Computed values

compound  space group  functional  result
(10-14)-oriented ordered W0.5Mo0.5B3 surface  R3m  r²SCAN  E_surf 3.30 J/m2
TlPd2S3  P-3m1  r2SCAN+rVV10  magnetic moment per atom 0.00 Bohr magnetons per atom
wolframite-type scandium niobate  -  r2SCAN, with faces that a learned potential relaxed and DFT didn't  E_form of a 5 nm particle from MLFF-relaxed slabs not re-relaxed in DFT -3.233 eV/atom
PdS6Cl2  P21/c  vdW-DF3-opt2  formation energy -0.20 eV/atom